We ran DFT-PBEsol on pyrochlore Sn2Lu2O7 and found that its heat of formation is -2.61 eV per atom.
We ran DFT-PBEsol on Ga4PSb3 (space group Cm) (-1.6% biaxial strain in the (001) plane) and found that its cell volume per atom is 25.7 Å³ per atom.
We ran RPA@r²SCAN on AlCdNO (space group Pmc2_1, No. 26) and found that its heat of formation is -1.48 eV per atom.
We ran SevenNet-l3i5 (machine-learned potential) on BaPdPbSi2 (space group I4mm) and found that its elastic constant C44 is 19.41 GPa, its Hill-averaged Poisson ratio is 0.350, its speed of sound (longitudinal, polycrystalline) is 3.427 km s⁻¹, its speed of sound (shear waves, polycrystal) is 1.647 km s⁻¹ and its Debye temperature (elastic) is 191.9 K.
We ran r²SCAN+rVV10 on PtZrSe2Te2 (space group P3m1, No. 156) and found that its computed electronic band gap is 0.00 eV.
When VHf4S6Se4 (space group P3m1, No. 156) is calculated with DFT (LDA), the magnetization M is 0.07 Bohr magnetons per atom.
We ran DFT-HSE06 on ZnAuCuSiSe4 (space group I-4, No. 82) and found that its me* is 0.12 m_e.
When GaAl2SrSi (space group I4mm, No. 107) is calculated with DFT-HSE06, the computed electronic band gap is 0.00 eV.
When YLa2O3 (space group P-3m1, No. 164) (+2.4% biaxial (0001) strain at constant perpendicular cell length) is calculated with rSCAN, the electronic DOS in a window of about ±0.2 eV centered on the Fermi energy is 0.458 states/eV per atom, the strain energy is 15.38 meV/atom and the avg. in-plane stress (+ = tension) is 6.458 GPa.
When AlAuRh2 (space group P4/mmm, No. 123) is calculated with HISS, the lowest zone-center optical phonon frequency (negative if imaginary) is 90.00 cm-1.
When YNbO4 (space group P2/c) is calculated with DFT-r2SCAN, the average distance d_avg from Y to the 6 nearest atoms is 2.333 Å.
When V2TaSi6 (space group C222, No. 21) (fixed TaNb2Si6 cell) is calculated with DFT-r2SCAN, the computed electronic band gap is 0.00 eV.